DFT results

CaRu4Sn6 [I-42m]
functional: DFT (r2SCAN)
N(E) within ~0.4 eV of E_F: 0.640 states/eV per atom

YTi2Al4 [I4/mmm, tetragonal]
functional: PET-OMat-S (machine-learned potential)
K_0: 83 GPa

(1 1 1)-oriented Sc6Al2O surface [Fm-3m, cubic], t_film = 20.2 Å
functional: SevenNet-0 (machine-learned potential)
surface energy: 1.19 J m⁻²

GaAl2PSb2 [Cm, monoclinic]
functional: PET-OMAD-S+D3(BJ) (machine-learned potential)
θ_D^el: 302.6 K

GaAl6P2As5 [Imm2, orthorhombic], silicon-on-arsenic substitution (Si_{As}) (site 4 of 5), 1-in-10 replacement
functional: DFT (r2SCAN)
a: 3.951 angstrom
cell parameter along the b axis: 3.950 angstrom
cell parameter along the c axis: 39.86 angstrom
mean dopant–neighbour distance over the 4 closest atoms: 2.458 angstrom
change in average atomic volume: 0.242 %

(1 0 0)-oriented Sr3Al2SnGe surface [Imm2, orthorhombic], t_film = 10.8 Å
functional: v2-sregTM
work function Φ: 3.51 eV

Nb3VS8 [Imm2, orthorhombic]
functional: SevenNet-0 (machine-learned potential)
remark: doubtful: it includes the strain energy of another functional's geometry
enthalpy of formation: -0.95 eV/atom

MgZn7O8 [Cm], neutral Zn vacancy (site 6 of 7), 32-atom cell
functional: PBEsol+D3
total spin magnetic moment of the cell: 1.925 μ_B
maximum local spin moment: 0.393 μ_B

bridgmanite (magnesium metasilicate) [Pnma, orthorhombic], molybdenum-on-magnesium substitution (Mo_{Mg}), 1-in-8 replacement
functional: hybrid DFT (HSE06)
substitution energy E_sub: 6.79 eV

(1 1 0)-oriented V4GaGe surface [P4/mmm, tetragonal], t_film = 8.9 Å
functional: DFT (r2SCAN)
surface energy: 1.78 J m⁻²

CdSb2 [P-3m1]
functional: DFT (PBEsol)
N(E) within ~0.2 eV of E_F: 0.418 states/eV per atom
shear modulus (VRH average): 20.37 GPa
polycrystalline Young's modulus (Hill): 53.93 GPa
C11: 83.73 GPa
C12: 28.01 GPa
C13: 42.11 GPa

Ti4VGe3 [C2/c], W substituting for V, 1 in 4
functional: r²SCAN+rVV10
substitution energy E_sub: 0.50 eV